Simulation summary

Pb2MoO5 in C2/m
functional: the Bethe-Salpeter equation for an X-ray absorption spectrum (on r2SCAN's bands)
remark: at one of O's 4 sites
cross-section at the first peak of the O K edge by the Bethe-Salpeter equation: 2.89 Mb

magnesium indium sulfide in Fd$\bar{3}$m, temperature: 600, doping: 19
functional: DFT (r2SCAN)
complexity factor with 10¹⁹ electrons per cm³ at 600 K: 2.9
ratio of the best axis's peak power factor with electrons at 600 K to the worst axis's at that doping: 1.0
complexity factor with 10¹⁹ holes per cm³ at 600 K: 4.4
ratio of the best axis's peak power factor with holes at 600 K to the worst axis's at that doping: 1.0

ordered Mg$_{0.75}$Zn$_{0.25}$O in Pm$\bar{3}$m
functional: Boltzmann equation in r2SCAN
share of the lattice thermal conductivity that is tunnelling between modes in r2SCAN at 300 K: 2.68 %
ratio of the best direction's lattice thermal conductivity to the worst's at 300 K by the Boltzmann equation in r2SCAN: 1.00
lattice thermal conductivity in its worst direction at 300 K by the Boltzmann equation in r2SCAN: 23.15 W/(m K)
mean width of the phonons, as a share of their frequency, in r2SCAN at 300 K: 1.5 %
mean lattice thermal conductivity at 300 K by the Boltzmann equation in r2SCAN: 23.15 W/(m K)

C15 LuFe$_{2}$ in Fd$\bar{3}$m
functional: DFT (r2SCAN)
energy of formation: -0.06 eV/atom

VW$_{3}$ in Immm, (112)-oriented surface
functional: DFT (r2SCAN)
work function: 4.81 eV

β-magnesium arsenide
functional: DFT (r2SCAN)
density: 3.49 g/cm³
energy above competing phases: 31 meV/atom
cohesive energy: 2.94 eV/atom
experimental value: Mg3As2 (D5_3, Ia-3): density = 3.165 g/cm³

strontium gallium tantalate in I4/m
functional: PBE0
calculated least direct gap: 6.51 eV
density: 7.09 g/cm³
energy above competing phases: -17 meV/atom

calcium zinc phosphate in P$\bar{1}$
functional: hybrid DFT (HSE06)
energy of formation: -2.41 eV/atom

K2VF5 in P4/mmm
functional: DFT (r2SCAN)
energy of formation: -3.20 eV/atom

TaMo in Cmmm
functional: r2SCAN, intrinsic part, bands filled at 300 K
spin Hall conductivity in r2SCAN with the spin along its own flow: 83 ħ/e S/cm
spin Hall conductivity in r2SCAN: -495 ħ/e S/cm

NiVTe$_{2}$ in P$\bar{3}$m1, (0001)-oriented surface
functional: r2SCAN+rVV10
surface energy: 0.51 J/m2

LiSnP in R$\bar{3}$m
functional: DFT (r2SCAN)
net moment: 0.00 μB/atom

SmCuIn$_{2}$ in Cmcm, (112)-oriented surface
functional: DFT (r2SCAN)
work function: 3.89 eV

Ti$_{4}$MoC$_{5}$ in P6$_{3}$/mmc
functional: DFT (r2SCAN)
net moment: 0.00 μB/atom

ordered BeTe$_{0.5}$Se$_{0.5}$ in I$\bar{4}$2d
functional: an independent-particle absorption spectrum (r2SCAN, shifted to HSE06's gap)
calculated height of the onset of absorption above the band gap: 1.19 eV
birefringence at 589 nm: 0.003
refractive index at 589 nm: 2.63

lithium cobalt phosphate in Cc
functional: r2SCAN+U
energy of formation: -2.28 eV/atom

KCuSc$_{2}$Se$_{4}$ in Cmcm
functional: hybrid DFT (HSE06)
net moment: 0.00 μB/atom

Cu2SiSe3 in Cc
functional: r2SCAN+rVV10
net moment: 0.00 μB/atom

Hf$_{6}$In$_{2}$N in Fm$\bar{3}$m
functional: DFT (r2SCAN)
calculated band gap: 0.00 eV

SrY$_{2}$Se$_{4}$ in Pnma
functional: r2SCAN+rVV10
volume: 27.6 Å³/atom

SrIn2P2 in P63/mmc
functional: DD-r2SCANH with spin-orbit coupling
calculated band gap: 1.14 eV

PuNi$_{2}$Ge$_{2}$ in I4/mmm, gap: HSE06, wavelength: 248, period: 100, width: 30, height: 225
functional: r2SCAN, with independent particles
film's refractive index n at 248 nm: 2.47
film's extinction coefficient k at 248 nm: 1.85

Sc$_{3}$SiC in P4/mbm
functional: DFT (r2SCAN)
volume: 17.3 Å³/atom

Sc2Rh3Ge5 in C2/c
functional: DFT (r2SCAN)
shear modulus: 44 GPa
Young's modulus: 120 GPa